{"formula": "methyl-functionalized amorphous SiO2 (model of SiOCH) with 2.8 Si-CH3/nm² and 1.4 OH/nm²", "case": "octylphosphonic acid adsorbed, 2.90 nm² supercell", "xc": "transition-state theory on r²SCAN+rVV10", "remark": "not checked against measurements; one patch of a glass that a learned potential made; the slab may have a lower form", "k_B T² d ln k_des/dT for molecular desorption at 250 °C [eV]": 1.39, "log10 of the frequency factor for molecular desorption in s⁻¹ at 250 °C": 20.8, "log10 of the first-order rate constant for molecular desorption in s⁻¹ at 150 °C": 4.2, "log10 of the first-order rate constant for molecular desorption in s⁻¹ at 250 °C": 7.4, "log10 of the first-order rate constant for molecular desorption in s⁻¹ at 350 °C": 9.6, "log10 of the first-order rate constant for molecular desorption in s⁻¹ at 450 °C": 11.1}
{"formula": "neutral Ni atom interacting with a neutral Cu atom in vacuum", "case": "pair energy minus the sum of the isolated-atom energies, lowest state found", "xc": "scalar-relativistic LDA", "remark": "not checked against measurements", "pair potential V(r) at r = 0.25 Å [eV]": 8527.2, "pair potential V(r) at r = 0.3 Å [eV]": 5519.2, "pair potential V(r) at r = 0.35 Å [eV]": 3779.8, "pair potential V(r) at r = 0.4 Å [eV]": 2566.1, "pair potential V(r) at r = 0.45 Å [eV]": 1753.0, "pair potential V(r) at r = 0.5 Å [eV]": 1228.2}
{"formula": "alpha-Si3N4", "sg": "P31c", "case": "Ce on the Si site (Ce_Si), Wyckoff position 6c, coordinated by 4 N at an average distance of 1.74 Å", "xc": "r2SCAN", "remark": "this charge state isn't settled", "nearest-neighbor Ce-N distance (charge state +2) [Å]": 2.04, "displacement of Ce from the lattice site in charge state +2 [Å]": 0.48}
{"formula": "the reaction N2* → 2 N* on Ni(111)", "xc": "harmonic transition-state theory on optB88-vdW//rev-vdW-DF2", "remark": "the same calculation in rev-vdW-DF2 missed its lab check on barriers", "decadic logarithm of the forward rate coefficient in s⁻¹ at 200 °C": -9.6, "decadic logarithm of the forward rate coefficient in s⁻¹ at 300 °C": -5.9, "decadic logarithm of the forward rate coefficient in s⁻¹ at 400 °C": -3.3, "log₁₀(k_−1/s⁻¹), reverse step, per site with θ = 1 for each reacting adsorbate, T = 300 °C": -3.4, "log10 of the reactive uptake coefficient per gas-surface collision at T = 300 °C": -16.7}
{"formula": "polar o-HfO2 co-doped on the cation sublattice with Al (3.12%) and Nb (3.12%)", "case": "σ = 0, one Hf30AlNbO64 SQS supercell, coherent polarization reversal with polar/spacer layer exchange", "xc": "r²SCAN+rVV10", "remark": "not checked against measurements", "ΔE_sw (switching barrier) [meV per formula unit]": 66.5, "energy offset of the reversed-polarization state from the starting state, without dopant migration [meV per formula unit]": -1.9, "ferroelectric polarization P_s along c, half of the total reversal 2P_s [μC cm⁻²]": 51.9}
{"formula": "V_O defect in the vicinity of the interface between HfO2/SiO2 and Si0.75Ge0.25(001) coherently strained to Si", "case": "0.7 Å into the amorphous SiO2 from interface 1, the upper (001) face of Si0.75Ge0.25 against SiO2, total charge 0, reaction: Si-Si + H2 → Si-H + H-Si", "xc": "r²SCAN + transition-state theory with a kT/h prefactor", "remark": "one path at one site in one model; not checked against measurements", "log10(k_rev/s⁻¹) with zero-point energy correction at 125 °C": -15.1, "log10(k_rev/s⁻¹) with zero-point energy correction at 400 °C": -3.4}
{"formula": "unmodified copper (111)", "case": "ordered monolayer of the alkyne C8H6 (R-C≡CH → RCC* + ½ H2, R = phenyl), coverage 4.55 molecules nm⁻², 2 per surface cell", "xc": "r²SCAN+rVV10 on rev-vdW-DF2 geometries", "remark": "this kind of calculation missed its lab check; such changes were mostly too negative", "work-function modification Δϕ due to the coating [eV]": -1.88}
{"formula": "Y-substituted polar orthorhombic Hf0.5Zr0.5O2 with Y on 6.25% of cation sites and 1.56% of the O sites vacant to compensate it", "case": "(001) film, -3% biaxial strain, Hf15Zr15Y2O63 SQS cell, single domain, axis 1 = long axis, axis 3 ∥ P (fluorite reference)", "xc": "LDA", "remark": "not checked against measurements; functionals disagree widely", "out-of-plane d33,f of a substrate-clamped film [pm/V]": -1.89}
{"formula": "O vacancy capturing one H in amorphous In-Zn-O (In:Zn = 1:3)", "case": "site-averaged, E_F at the CBM, relative to ½O2 and ½H2", "xc": "r2SCAN", "remark": "a learned potential made the glass; not checked against measurements; some of its traps are shallow in r2SCAN, and may ionise in a larger cell", "defect formation energy, q = -1 [eV]": 5.21}
{"formula": "cubic W", "sg": "Im-3m", "case": "W on an interstitial site at the 90° (edge) 1/2⟨111⟩ dislocation, b = 1/2⟨111⟩, line direction ⟨112⟩, slip plane (110), defect spacing of 7.7 Å along the line", "xc": "r²SCAN on PBEsol geometries", "remark": "this method missed its lab check; may not be converged with the cell's size", "dislocation binding energy E_b (E_b > 0 means attraction) [eV]": 9.47}
{"formula": "Si2H6 on MnP-type RhSi(011), Si-terminated, in the b < a < c axis setting", "xc": "rev-vdW-DF2", "remark": "this method missed its lab check on binding energies; some starts fell apart, so it may be short-lived", "G_ads (harmonic), 10 Pa, 200 °C [eV]": 0.39, "G_ads (harmonic), 10 Pa, 300 °C [eV]": 0.65, "G_ads (harmonic), 10 Pa, 400 °C [eV]": 0.91}
{"formula": "4H-SiC", "case": "H–vacancy defect pair (H_i–V_Si), 4H polytype, charge -2, spin 1/2, on the quasi-cubic site of Si, about C1 symmetry, nucleus: C with 4 Si at 1.88 to 1.90 Å, 2.91 Å from the atom with the most spin", "xc": "DD-PBE0 on HSE06 geometries", "isotropic ¹³C hyperfine coupling constant [MHz]": 17.5, "anisotropic ¹³C HFC A_aniso (A∥ = A_iso + 2A_aniso) [MHz]": 4.28, "atomic spin population (Voronoi partitioning) [electrons]": 0.040}